Simulation summary

compound  space group  functional  remark  E_f [eV per atom]
TaTe4W  #164  rVV10  -  -0.10
Cu3S3Y  #148  GGA-PBEsol  -  -0.92
BiO3Ru  #160  GGA-PBEsol  -  -0.93
NiPdRu2Si4  #6  SCAN  doubtful: it includes the strain energy of another functional's geometry  -0.62
Be4S5Se3  #1  r²SCAN  -  -0.48
Al2Cd  #139  r²SCAN  -  0.15
C3GePb3Sn  #156  PET-OMat-S (machine-learned potential)  doubtful: it includes the strain energy of another functional's geometry  1.13
SrAlSi  P-6m2  PET-OMat-S (machine-learned potential)  -  -0.39